rhombohedral LaAlO3 [R-3c], As on La's site; r²SCAN with HSE06 band edges (remark: a further charge may be stable); highest thermodynamically stable charge state: 2 e; lowest stable defect charge state: -2 e
Ga3AlP4 [P-43m], interstitial Cl, an ordered alloy; r²SCAN with HSE06 band edges (remark: a lower state may be missing); highest thermodynamically stable charge state: 1 e; lowest stable defect charge state: -1 e
InAl$_3$P$_4$ [P$\bar{4}$3m, no. 215], Mg$_\text{i}$, chemically ordered alloy; hybrid DFT (HSE06) (remark: a lower state may be missing; a further charge may be stable; this method missed its lab check); highest thermodynamically stable charge state: 2 e
Aurivillius-phase SrBi2Ta2O9 [Cmc21], Fe on Ta's site; r²SCAN with HSE06 band edges (remark: a further charge may be stable; this method missed its lab check); highest thermodynamically stable charge state: 0.00 e; lowest stable defect charge state: -3 e
rhombohedral YOF [R-3m], As on F's site; DD-RSH-CAM (remark: a further charge may be stable); highest thermodynamically stable charge state: 6 e
In$_3$AlAs$_4$ [P$\bar{4}$3m, no. 215], Ir$_\text{In}$, chemically ordered alloy; hybrid DFT (HSE06) (remark: a charge may not be stable); highest thermodynamically stable charge state: 2 e; lowest stable defect charge state: -1 e
InAl$_3$As$_4$ [P$\bar{4}$3m, no. 215], Sn$_\text{Al}$, chemically ordered alloy; r²SCAN with HSE06 band edges (remark: a further charge may be stable; this method missed its lab check); highest thermodynamically stable charge state: 1 e; lowest stable defect charge state: 0.00 e
luzonite Ga$_3$AlAs$_4$, O$_\text{As}$, chemically ordered alloy; hybrid DFT (HSE06) (remark: a further charge may be stable; this method missed its lab check); highest thermodynamically stable charge state: 1 e; lowest stable defect charge state: -1 e